DFT results

DFT-r2SCAN gives the (100) tetragonal BiSn2Ga2 surface (I4/mmm, no. 139) (7.7 Å thick) a mean distance to the nearest neighbour of 2.819 Å, a distance between the film's outermost nuclei of 6.815 Å and a shortest distance between two atoms of 2.640 Å.

LAK gives Sc substituting for Al (site 1 of 2) in D022 VAl3 (I4/mmm) (1 in 27) (remark: doubtful: it includes the strain energy of another functional's geometry) a substitution energy of 0.67 eV.

DFT-HSE06 predicts that orthorhombic Rh11MoTi4 (Amm2, no. 38) (dopants on nearby sites) has a density of states within about 0.4 eV of the Fermi level of 0.546 states/eV per atom.

DFT-HSE06 gives a neutral Ge antisite on the Se site (Ge_Se) in tetragonal CdTl2GeSe4 (I-42m, no. 121) (32-atom supercell, elemental reference states) (remark: doubtful: it includes the strain energy of another functional's geometry) a defect formation energy of 2.99 eV.

PET-OMAD-S (machine-learned potential) predicts that a neutral vacant Zr site (Va_Zr) (20-fold site) in monoclinic Al2CuZr (C2/m, no. 12) (36-atom supercell, elemental reference states) has a defect formation energy of 3.21 eV.

BEEF-vdW predicts that monoclinic IrHgCl6 (C2, no. 5) has a density of states within about 0.2 eV of the Fermi level of 0.730 states/eV per atom, a spin polarisation near the Fermi level of -49.08 % and a largest spin moment on one atom of 0.490 μB.

MACE-MPA-0 (machine-learned potential) gives triclinic AgCuPd4 (P-1, no. 2) a volume of 15.4 Å³ per atom.

DFT-r2SCAN gives orthorhombic SnRhCuSe4 (Imma, no. 74) a lattice constant a of 7.562 Å, a lattice constant b of 7.583 Å and a lattice constant c of 10.63 Å.

DFT-PBEsol gives a neutral N vacancy (site 1 of 2) in Hf5CN4 (I4/mmm) (50-atom cell, from the pure elements) a defect formation energy of 3.58 eV.

DFT (LDA) predicts that an atomically thin sheet of monoclinic ZrS2I2 (C2/m, no. 12) (4-layer slab) has an electron affinity of 4.91 eV.

r2SCAN+D3(BJ)-ATM predicts that HfZr5N6 (P-6m2) has a density of states within about 0.4 eV of the Fermi level of 0.241 states/eV per atom.

DFT-HSE06 predicts that monoclinic HfSrBaSe4 (Pm, no. 6) has a mean distance from Ba to its 6 nearest neighbours of 3.305 Å and a mean distance from Sr to its 6 nearest neighbours of 3.287 Å.

SCAN+rVV10 gives monoclinic Ga4Al2Te3S3 (Cm, no. 8) a hole mass (harmonic mean over directions) of 0.551 m_e.

DFT-r2SCAN gives B replacing Ge (B_Ge) (site 3 of 10) in monoclinic Sn2Ge5 (Cm, no. 8) (on 1 of 30 sublattice sites) a lattice constant a of 7.219 Å, a lattice constant b of 4.166 Å, a lattice constant c of 24.02 Å, a mean distance from the doped site to its 4 nearest neighbours of 2.247 Å and a change in volume per atom of -2.419 %.

optB86b-vdW predicts that orthorhombic Al2GaNiRh2Ti3 (Amm2, no. 38) (remark: doubtful: it includes the strain energy of another functional's geometry) has an energy of formation of -0.72 eV per atom.

r2SCAN+D3(BJ)-ATM predicts that Al substituting for Cd in Rb2CaCdF6 (Fm-3m) (1 in 4) has a calculated widest gap near the Fermi level of 5.847 eV and a calculated gap between filled and empty levels of 0.000 eV.

DFT (LDA) gives the (11-20) hexagonal Ga5Sr surface (P6/mmm, no. 191) (11.4 Å thick) (remark: doubtful: it includes the strain energy of another functional's geometry) a surface energy of 0.78 J/m².

v2-sregTM gives the (10-10) hexagonal Al3CuIr2Hf3 surface (P-62m, no. 189) (6.2 Å thick) (remark: doubtful) a density of states within about 0.2 eV of the Fermi level of 0.687 states/eV per atom.

r2SCAN+SOC predicts that Zn substituting for Ge (site 1 of 2) in Ti2Ge (P31m) (1 in 9) has a density of states within about 0.4 eV of the Fermi level of 0.721 states/eV per atom.

DFT-PBEsol gives a (101)-cut slab of Ni4Co2Zr (roughly 11 angstroms thick, using the ordered phase's crystallographic axes, outermost nickel atoms replaced by palladium) a density of states within about 0.2 eV of the Fermi level of 1.125 states/eV per atom, a spin polarisation near the Fermi level of -44.57 % and a largest spin moment on one atom of 1.678 μB.

PET-OMat-S (machine-learned potential) predicts that Al substituting for Ni in ZrNi3S3 (R-3) (1 in 12) has a substitution energy of -0.05 eV.

DFT-HSE06 predicts that the (001) surface of IrPTe (P213) (9.0 Å film) has an electron affinity of 4.48 eV.

DFT-PBEsol predicts that tetragonal Ru3NbTaTi (P4mm, no. 99) has a density of states within about 0.4 eV of the Fermi level of 0.755 states/eV per atom.

Measurements on CdO (Fm-3m) find a mean surface energy of 0.5 J/m² (rough surface enthalpy from heat of dissolution of powder, heat of solution calorimetry). BLYP predicts that the (111) cubic cadmium oxide surface (Pm-3n, no. 223) (5.4 Å thick) has a surface energy of 0.58 J/m².

DFT-HSE06 gives Ba2Ca2Sn2As3P (Cm) an energy of mixing from BaCaSnAs2 and BaCaSnP2 in the Cmc21 structure of 6.350 meV/atom.

DFT-HSE06 gives the (11-20) rhombohedral GaLa2Te surface (R-3m, no. 166) (6.5 Å thick) a calculated band gap of 0.00 eV.

DFT-HSE06 gives P replacing Si (P_Si) (site 6 of 14) in triclinic ordered Ge0.125Si0.875 (P1, no. 1) (on 1 of 28 sublattice sites) (remark: doubtful: it includes the strain energy of another functional's geometry) a substitution energy of 0.48 eV.

HSE03 gives Fe replacing Ga (Fe_Ga) (next to 4 N) in rhombohedral AlGa5N4P2 (R3, no. 146) (on 1 of 10 sublattice sites) a calculated widest gap near the Fermi level of 1.292 eV, a calculated gap between filled and empty levels of 1.292 eV, a net spin moment of the cell of 5 μB and a largest spin moment on one atom of 4.035 μB.

DFT (LDA) predicts that an atomically thin sheet of rhombohedral chromium(III) chloride (layer count 1) has an ionization potential of 6.67 eV.

DFT-r2SCAN predicts that Pd substituting for Zn in ZnO (F-43m) (1 in 16) has a net spin moment of the cell of 2.031 μB and a largest spin moment on one atom of 1.140 μB.

DFT-HSE06 predicts that In replacing Mg (In_Mg) in cubic RhMgSb (F-43m, no. 216) (on 1 of 8 sublattice sites) has a substitution energy of 0.32 eV.

DFT-r2SCAN gives Ag replacing K (Ag_K) in cubic GaLiK2F6 (Fm-3m, no. 225) (on 1 of 6 sublattice sites) a calculated widest gap near the Fermi level of 4.487 eV and a calculated gap between filled and empty levels of 4.487 eV.